DFT results

compound, system, theory, remark, shortest bond length Hf-Cl [Å], longest bond length Hf-Cl [Å], shortest bond length Hf-O (to the surface) [Å], longest bond length Hf-O (to the surface) [Å], height above the adsorbate-free surface's top heavy atom [Å]
hydroxylated monoclinic ZrO2(-111) surface (4.5 bridging OH/nm²), "Hf atom (in Cl2Hf; bonded to 2 Cl, and to 4 O of the surface) of the adsorbed product of the step O-H* + O-HfCl3* → (O)2HfCl2* + HCl (earlier: HfCl4 binds at O-H and loses Cl as HCl), adsorbed at a surface density of 0.75 × 10¹⁴ per cm²", r2SCAN+rVV10, the product may have lower forms, 2.36, 2.51, 1.98, 2.31, 1.0